{"formula": "sphalerite (zinc monosulfide)", "case": "Zn-site Ga, 1/16 substitution", "xc": "PBE", "net magnetic moment of the simulation cell (spin only) [μB]": 0.926, "max. atomic spin moment ms [μB]": 0.209}
{"formula": "SnSiO₄", "sg": "P4̄2₁m", "case": "neutral vacant Si site, 24-atom host supercell", "xc": "PBE", "net magnetic moment of the simulation cell (spin only) [μB]": 3.969, "max. atomic spin moment ms [μB]": 0.494}
{"formula": "KRbSn₂O₃", "sg": "R3̄m", "case": "Sn-site In, 1/8 substitution", "xc": "PBEsol", "remark": "doubtful", "net magnetic moment of the simulation cell (spin only) [μB]": 0.407, "max. atomic spin moment ms [μB]": 0.081}
{"formula": "nickel thiogallate", "sg": "C2/m", "case": "neutral Ga self-interstitial, 28-atom host supercell", "xc": "PBEsol", "remark": "doubtful: the moment doesn't fit the electron count, so bands are partly filled on this k-mesh", "net magnetic moment of the simulation cell (spin only) [μB]": 2.217, "max. atomic spin moment ms [μB]": 1.014}
{"formula": "InGaSSe", "sg": "P3m1", "case": "neutral vacant In site (next to 1 Ga and 3 S), 32-atom host supercell", "xc": "r2SCAN+D3(BJ)-ATM", "remark": "doubtful", "net magnetic moment of the simulation cell (spin only) [μB]": 0.981}
{"formula": "chalcopyrite ZnGeAs2", "sg": "I-42d", "case": "neutral As vacancy, 32-atom cell", "xc": "LDA", "remark": "doubtful", "net magnetic moment of the simulation cell (spin only) [μB]": 0.000, "max. atomic spin moment ms [μB]": 0.000}
{"formula": "Hf3SnO8", "sg": "Immm", "case": "neutral Hf vacancy (site 2 of 2), 24-atom cell", "xc": "PBE", "remark": "doubtful", "net magnetic moment of the simulation cell (spin only) [μB]": 4}
{"formula": "GaN", "sg": "Cmc21", "case": "C substituting for N, under +1.5% of biaxial strain in the (11-20) plane, 1 in 16", "xc": "PBE", "remark": "doubtful", "net magnetic moment of the simulation cell (spin only) [μB]": 0.097, "max. atomic spin moment ms [μB]": 0.020}
{"formula": "Cd₃Al₂SnO₈", "sg": "Cm", "case": "neutral vacant Al site (site 2 of 2), 28-atom host supercell", "xc": "PBEsol", "net magnetic moment of the simulation cell (spin only) [μB]": 3, "max. atomic spin moment ms [μB]": 0.448}
{"formula": "Zr₃PtS₈", "sg": "R3̄m", "case": "neutral O interstitial, 24-atom host supercell", "xc": "PBEsol", "net magnetic moment of the simulation cell (spin only) [μB]": 1.926, "max. atomic spin moment ms [μB]": 1.025}
{"formula": "Ga₄Te₃S", "sg": "P3m1", "case": "S-site Bi, 1/4 substitution", "xc": "PBE+D4", "remark": "doubtful", "net magnetic moment of the simulation cell (spin only) [μB]": 0.226, "max. atomic spin moment ms [μB]": 0.045}
{"formula": "InGaAl₂O₆", "sg": "R3", "case": "neutral vacant Ga site, 40-atom host supercell", "xc": "PBE", "net magnetic moment of the simulation cell (spin only) [μB]": 3, "max. atomic spin moment ms [μB]": 0.377}
{"formula": "Hf3Ge3N8", "sg": "Imm2", "case": "C substituting for N (next to 2 Ge and 2 Hf), 1 in 16", "xc": "r²SCAN", "net magnetic moment of the simulation cell (spin only) [μB]": 1, "max. atomic spin moment ms [μB]": 0.391}
{"formula": "HfSn2S5Se", "sg": "P3m1", "case": "Sb substituting for Se, 1 in 4", "xc": "PBE+D3(BJ)", "remark": "doubtful", "net magnetic moment of the simulation cell (spin only) [μB]": 0.164, "max. atomic spin moment ms [μB]": 0.027}
{"formula": "Al₂B₃N₅", "sg": "R3m", "case": "Al-site Si (site 2 of 2), 1/8 substitution", "xc": "r²SCAN", "remark": "doubtful: the moment doesn't fit the electron count, so bands are partly filled on this k-mesh", "net magnetic moment of the simulation cell (spin only) [μB]": 0.624, "max. atomic spin moment ms [μB]": 0.015}
{"formula": "Mg3Zn4O7", "sg": "Cm", "case": "N substituting for O (site 1 of 7), 7.14% N", "xc": "PBEsol", "net magnetic moment of the simulation cell (spin only) [μB]": 1, "max. atomic spin moment ms [μB]": 0.403}
{"formula": "NaSb₃F₁₀", "sg": "P6₃", "case": "neutral vacant F site (site 2 of 4), 28-atom host supercell", "xc": "PBE", "net magnetic moment of the simulation cell (spin only) [μB]": 1}
{"formula": "Sn4S5Se3", "sg": "P3m1", "case": "Br substituting for Se (site 3 of 3), 11.1% Br", "xc": "PBE+D3(BJ)", "remark": "doubtful", "net magnetic moment of the simulation cell (spin only) [μB]": 0.183, "max. atomic spin moment ms [μB]": 0.010}
{"formula": "boron nitride", "case": "N-site O in a sheet, 1/16 substitution", "xc": "PBEsol", "net magnetic moment of the simulation cell (spin only) [μB]": 1, "max. atomic spin moment ms [μB]": 0.035}
{"formula": "Y₂Sc₃N₅", "sg": "C2/m", "case": "neutral vacant Sc site (site 1 of 2), 30-atom host supercell", "xc": "PBEsol", "remark": "doubtful: the moment doesn't fit the electron count, so bands are partly filled on this k-mesh", "net magnetic moment of the simulation cell (spin only) [μB]": 0.825, "max. atomic spin moment ms [μB]": 0.237}
{"formula": "In₃PAs₂", "sg": "P3m1", "case": "neutral vacant As site (site 2 of 2), 24-atom host supercell", "xc": "PBEsol", "remark": "doubtful: the moment doesn't fit the electron count, so bands are partly filled on this k-mesh", "net magnetic moment of the simulation cell (spin only) [μB]": 0.771, "max. atomic spin moment ms [μB]": 0.035}
{"formula": "ScGaO₃", "sg": "R3c", "case": "neutral vacant Sc site, 40-atom host supercell", "xc": "LDA", "net magnetic moment of the simulation cell (spin only) [μB]": 3, "max. atomic spin moment ms [μB]": 0.382}
{"formula": "Sr2CrO4Cl", "sg": "Pbcm", "case": "neutral O vacancy (site 2 of 2), 32-atom cell", "xc": "PBEsol", "net magnetic moment of the simulation cell (spin only) [μB]": 6, "max. atomic spin moment ms [μB]": 1.646}
{"formula": "elemental silicon", "case": "substitutional Al impurity, x_Al = 1.85%", "xc": "PBE", "remark": "doubtful", "net magnetic moment of the simulation cell (spin only) [μB]": 0.175, "max. atomic spin moment ms [μB]": 0.006}
{"formula": "half-Heusler LiMgAs", "case": "neutral vacant Mg site, 48-atom host supercell", "xc": "vdW-DF2", "remark": "doubtful: the moment doesn't fit the electron count, so bands are partly filled on this k-mesh", "net magnetic moment of the simulation cell (spin only) [μB]": 0.888, "max. atomic spin moment ms [μB]": 0.101}
{"formula": "BiSb₃Se₃Te₃", "sg": "Cm", "case": "neutral vacant Sb site (site 1 of 3), 30-atom host supercell", "xc": "PBE+D3(BJ)", "remark": "doubtful", "net magnetic moment of the simulation cell (spin only) [μB]": 0.014, "max. atomic spin moment ms [μB]": 0.001}
{"formula": "MnSbSe₂I", "sg": "C2/m", "case": "Sb-site Sn, x_Sn = 25%", "xc": "PBEsol", "net magnetic moment of the simulation cell (spin only) [μB]": 19, "max. atomic spin moment ms [μB]": 4.148}
{"formula": "Mg₃STe₂", "sg": "P3m1", "case": "Te-site Bi (site 1 of 2), 1/8 substitution", "xc": "PBEsol", "remark": "doubtful: the moment doesn't fit the electron count, so bands are partly filled on this k-mesh", "net magnetic moment of the simulation cell (spin only) [μB]": 0.775, "max. atomic spin moment ms [μB]": 0.247}
{"formula": "Ba₃BAsO₃", "sg": "P6₃/mmc", "case": "O-site F, x_F = 16.7%", "xc": "revPBE+D3(BJ)", "remark": "doubtful", "net magnetic moment of the simulation cell (spin only) [μB]": 0.000, "max. atomic spin moment ms [μB]": 0.000}
{"formula": "Ta₃NbO₁₀", "sg": "Pmm2", "case": "Ta-site W (7-fold site), 1/6 substitution", "xc": "SCAN", "remark": "doubtful", "net magnetic moment of the simulation cell (spin only) [μB]": 0.333, "max. atomic spin moment ms [μB]": 0.128}
{"formula": "tetragonal bismuth(III) oxyiodide", "case": "Bi-site Ti, 1/8 substitution", "xc": "LDA", "remark": "doubtful: the moment doesn't fit the electron count, so bands are partly filled on this k-mesh", "net magnetic moment of the simulation cell (spin only) [μB]": 0.778, "max. atomic spin moment ms [μB]": 0.708}
{"formula": "GaAl5P6", "sg": "Cm", "case": "Sn substituting for P (site 2 of 6), 1 in 18", "xc": "r²SCAN", "remark": "doubtful: the moment doesn't fit the electron count, so bands are partly filled on this k-mesh", "net magnetic moment of the simulation cell (spin only) [μB]": 0.778, "max. atomic spin moment ms [μB]": 0.261}